DFT results

Fe3Mo (space group Pm-3n) (at the lattice parameters of CrFe3) was studied in PBEsol+SOC (remark: doubtful), where its electronic density of states near the Fermi level (within about 0.2 eV) equals 0.599 states/eV per atom, its maximum spin magnetic moment on a single atom equals 2.018 Bohr magnetons and its maximum on-site orbital magnetic moment (absolute value) equals 0.060 Bohr magnetons.

CdIrF6 (space group R-3) was studied in LDA, where its electronic density of states near the Fermi level (within about 0.2 eV) equals 0.840 states/eV per atom and its spin polarization near the Fermi level equals -80.26 %.

Ni2Cu (space group P-3m1) was studied in revTPSS, where its electronic density of states near the Fermi level (within about 0.2 eV) equals 1.221 states/eV per atom, its Fermi-surface average of vF equals 2.725 10⁵ m/s, its spin polarization near the Fermi level equals -68.48 % and its maximum spin magnetic moment on a single atom equals 0.487 Bohr magnetons.

Pt3AuSi6 (space group R-3m) was studied in HSE06, where its electronic density of states near the Fermi level (within about 0.2 eV) equals 0.144 states/eV per atom.

Zr4Ni (space group Fmmm) (on the lattice of Nb4Ni) was studied in LDA, where its electronic density of states near the Fermi level (within about 0.2 eV) equals 1.171 states/eV per atom.

Within BLYP, WMo3 (space group P2/m) (under uniaxial strain of +1.5% in the [001] direction, other dimensions fixed) is found to have an electronic density of states near the Fermi level (within about 0.2 eV) of 0.635 states/eV per atom and a Fermi-surface average of vF of 6.906 10⁵ m/s.

Within r2SCAN+SOC, YLuAu6 (space group Pmm2) (+1.5% uniaxial deformation along [001]) is found to have an electronic density of states near the Fermi level (within about 0.2 eV) of 0.324 states/eV per atom, a strain energy of 1.494 meV atom⁻¹ and a uniaxial stress (tension positive) of 1.633 GPa.

Within r²SCAN, PoCl2 (space group P4/mmm) (P4/mmm symmetry prior to optimization) is found to have an electronic density of states near the Fermi level (within about 0.2 eV) of 0.495 states/eV per atom, a Fermi-surface average of vF of 8.289 10⁵ m/s, an elastic modulus C11 of 91.44 GPa, an elastic modulus C13 of 30.75 GPa and an elastic modulus C33 of 95.33 GPa.

Pd4AuCuSn4 (space group Pm) was studied in MS-B86bl, where its electronic density of states near the Fermi level (within about 0.2 eV) equals 0.341 states/eV per atom.

Within vdW-DF3-opt1, TaW6Ti (space group P4/mmm) is found to have an electronic density of states near the Fermi level (within about 0.2 eV) of 0.541 states/eV per atom.

Ti3GaC (space group Pm-3m) (under biaxial strain of +3% in the (001) plane) was studied in vdW-DF, where its electronic density of states near the Fermi level (within about 0.2 eV) equals 0.793 states/eV per atom, its strain energy equals 25.78 meV atom⁻¹ and its avg. in-plane stress (+ = tension) equals 8.458 GPa.

GeSiC (space group Ima2) (under an applied pressure of 9 GPa) was studied in r2SCAN+D3(BJ), where its electronic density of states near the Fermi level (within about 0.2 eV) equals 0.329 states/eV per atom.

Within PBEsol, RuPd3Ge2Si2 (space group P4mm) is found to have an electronic density of states near the Fermi level (within about 0.2 eV) of 0.255 states/eV per atom, a spin polarization near the Fermi level of 20.84 % and a maximum spin magnetic moment on a single atom of 0.450 Bohr magnetons.

Ca3CuN2O (space group P4/mmm) (+2% uniaxial deformation along [001]) was studied in HSE06, where its electronic density of states near the Fermi level (within about 0.2 eV) equals 0.383 states/eV per atom, its strain energy equals 3.648 meV atom⁻¹ and its uniaxial stress (tension positive) equals 3.769 GPa.

SnHg2STe2 (space group P-3m1) was studied in rSCAN, where its electronic density of states near the Fermi level (within about 0.2 eV) equals 0.279 states/eV per atom.

VMn3 (space group Pm-3m) was studied in PBEsol, where its electronic density of states near the Fermi level (within about 0.2 eV) equals 1.494 states/eV per atom and its Fermi-surface average of vF equals 3.608 10⁵ m/s.